Computed values

formula	symmetry	system	theory	remark	highest zone-center phonon frequency [cm-1]
rhombohedral La2Ge2S	R-3m	-	r2SCAN meta-GGA	without LO-TO splitting	223
Sn3HgS4	Cmmm	-	PET-OMat-S (machine-learned potential)	without LO-TO splitting	217
tetragonal Cu4PtAl5	P4/mmm	-	MACE-MPA-0 (machine-learned potential)	without LO-TO splitting	343
trigonal Si5C	P3m1	under biaxial strain of -1.6% in the (0001) plane	Tersoff (force field)	without LO-TO splitting	845
orthorhombic Ga2Al2N3P	Cmm2	-	PET-OMAD-S (machine-learned potential)	without LO-TO splitting	612
Al3As2P	Imm2	-	MACE-MPA-0+D3(BJ) (machine-learned potential)	without LO-TO splitting	406
rhombohedral MoSiC2	R3m	-	DFT (PBEsol)	without LO-TO splitting	779
Mg4AuTl	I422	-	HSE06 hybrid DFT	without LO-TO splitting	250